Calculated properties

| Compound | Symmetry | Functional | Remark | E_f [eV per atom] |
|---|---|---|---|---|
| Cd2GeSiP4 | I-4 | GGA-PBEsol | - | -0.15 |
| TaW3S7Se | P3m1 | r2SCAN+D3(BJ) | - | -0.99 |
| tetragonal MnCoZn2 | I4/mmm | PET-OMat-S (machine-learned potential) | - | -0.06 |
| tetragonal TiW | P42/mmc | AM05 | doubtful: it includes the strain energy of another functional's geometry | 0.00 |
| tetragonal CoPt4Ni2Cu | P4mm | optPBE-vdW | - | -0.11 |
| hexagonal MgSiB4 | P6/mmm | GGA-PBEsol | - | 0.13 |
| monoclinic IrSnTe4 | C2 | r²SCAN | - | -0.24 |
| trigonal V2CoNi2Si4 | P3m1 | OFR2 | - | -0.22 |